According to GGA-PBEsol, Al$_{2}$O$_{6}$ScY (R32) (remark: doubtful: it includes the strain energy of another functional's geometry) has a ΔE$_{mix}$ vs. R$\bar{3}$c YAlO$_{3}$ and R$\bar{3}$c ScAlO$_{3}$ of 13.64 meV atom⁻¹.